Computed values

Task: estimate the WC result for Sc4Ru3Pd (I4/mmm) (remark: doubtful: it includes the strain energy of another functional's geometry).
Answer: E − E(P4/mmm ordering) 1.020 meV/atom

Task: estimate the N12 result for intermetallic PtPd2Cu9 (I4/mmm) (I4/mmm order with 67% unlike pairs) (remark: doubtful: it includes the strain energy of another functional's geometry).
Answer: E − E(P4/mmm ordering) -2.896 meV/atom

Task: estimate the mBEEF result for intermetallic Mg3NbIr4 (I4/mmm) (remark: doubtful: it includes the strain energy of another functional's geometry).
Answer: E − E(P4/mmm ordering) 23.66 meV/atom

Q: What does AM05 give for Sc2AsSb (R-3m) (remark: doubtful: it includes the strain energy of another functional's geometry)?
A: The E − E(P4/mmm ordering) is -52.36 meV/atom.

Q: What does HSE06 give for intermetallic Y4RuNi3 (I4/mmm) (I4/mmm order with 50% unlike pairs) (remark: doubtful: it includes the strain energy of another functional's geometry)?
A: The E − E(P4/mmm ordering) is 13.51 meV/atom.

Q: What does MACE-MPA-0 (machine-learned potential) give for potassium actinium chloride (KAcCl4) (R-3m)?
A: The E − E(P4/mmm ordering) is 23.59 meV/atom.

Q: What does HISS give for V6MnCo (Cmmm) (Cmmm order) (remark: doubtful: it includes the strain energy of another functional's geometry)?
A: The E − E(P4/mmm ordering) is -4.636 meV/atom.

Q: What does PBEsol give for intermetallic RuRh2In3 (I4/mmm) (I4/mmm order with 56% unlike pairs)?
A: The E − E(P4/mmm ordering) is -9.081 meV/atom.